Computed values

When FeCoNi6 (P4/mmm) is calculated with r2SCAN, the real part of the relative permittivity at 633 nm is -13 and the Im(ε) at 633 nm is 28.